Simulation summary

## amorphous InGaZnO$_{4}$, In atom (bonded to 6 O; 3.44 Å from the defect) at an O vacancy holding one H (charge -1; as H on metal; the missing O was bonded to 2 Ga and 1 Zn; nearest metals Ga at 1.6 Å, Zn at 1.6 Å, Ga at 1.9 Å, Zn at 3.6 Å and Ga at 3.8 Å)
HSE06 on r2SCAN geometries results
remark: such values missed their lab check, which had only other elements; a learned potential made the glass; metals trap two of the electrons, and in HSE06 such forms are almost never as stable as charge +1; includes a lasting rearrangement of the glass; the sign means little, as η is near 1
quadrupole coupling C_Q of ¹¹⁵In: -236 MHz

## amorphous In-Zn oxide (In:Zn = 2:1), In atom (bonded to 6 O; 3.01 Å from the defect) at an O vacancy holding one H (charge -1; as H on metal; the missing O was bonded to 3 In; nearest metals In at 1.5 Å, In at 2.1 Å, In at 2.4 Å, Zn at 2.4 Å and In at 3.6 Å)
r2SCAN results
remark: such values missed their lab check, which had only other elements; a learned potential made the glass; it may ionize in a larger cell; metals trap two of the electrons, and in HSE06 such forms are almost never as stable as charge +1; includes a lasting rearrangement of the glass
quadrupole coupling C_Q of ¹¹⁵In: 131 MHz
field-gradient asymmetry η: 0.65

## amorphous InGaZnO_x (In/Ga/Zn molar ratio 5/1/3), In atom (bonded to 5 O; to 6 O without the defect; 2.29 Å from the defect) at an O vacancy (charge +2; the missing O was bonded to 3 In and 1 Zn; nearest metals In at 2.3 Å, In at 2.3 Å, Zn at 2.6 Å, In at 2.6 Å and In at 3.7 Å)
LAK on r2SCAN geometries results
remark: such values missed their lab check, which had only other elements; a learned potential made the glass
quadrupole coupling C_Q of ¹¹⁵In: -123 MHz

## amorphous InGaZnO_x (In/Ga/Zn molar ratio 3/2/1), In atom (bonded to 5 O; 3.31 Å from the defect) at an O vacancy (charge +2; the missing O was bonded to 2 In, 1 Ga and 1 Zn; nearest metals Zn at 2.5 Å, In at 2.8 Å, Ga at 2.8 Å, In at 3.3 Å and In at 3.5 Å)
r2SCAN results
remark: such values missed their lab check, which had only other elements; a learned potential made the glass; includes a lasting rearrangement of the glass
quadrupole coupling C_Q of ¹¹⁵In: 201 MHz
field-gradient asymmetry η: 0.48